Calculated properties

When a surface Cu atom (bonded to 9 Cu, and to O of the adsorbate; 0.1 Å above the adsorbate-free surface's top heavy atom) beside intact adsorbed CF3COOH on bare Cu(111) (coverage 1.14 per nm²) is calculated with PBEsol ΔSCF on r2SCAN+rVV10 geometries (remark: its lab check passed, but had no case like this), the Cu 2p3/2 XPS peak position on a Fermi-referenced binding-energy scale calibrated with one measured line is 932.47 eV and the binding energy offset of the copper 2p3/2 photoemission peak from the substrate's own peak is -0.34 eV.